Q: What does PBEsol give for the (110) facet of Ti2Zr2HfN5 in I4mm (t_film = 8.9 Å)?
A: The mean distance to the nearest neighbour is 2.101 Å, the distance between the film's outermost nuclei is 6.822 Å and the shortest distance between two atoms is 1.973 Å.

Q: What does r2SCAN+D3(BJ) give for a two-dimensional (2D) nanosheet of VHf2Se3Te3 in Cm (thickness of 2 layers)?
A: The density of states within about 0.2 eV of the Fermi level is 0.298 states/eV per atom, the spin polarisation near the Fermi level is 52.58 % and the largest spin moment on one atom is 1.721 μB.

Task: estimate the HSE06 result for the (0001) facet of Zn3Ti in P63/mmc (t_film = 10.7 Å) (remark: doubtful: it includes the strain energy of another functional's geometry).
Answer: surface energy 1.51 J/m²

Q: What does LDA give for Pb3Si3C4Ge2 in Cm (remark: doubtful: it includes the strain energy of another functional's geometry)?
A: The energy of formation is 0.73 eV per atom.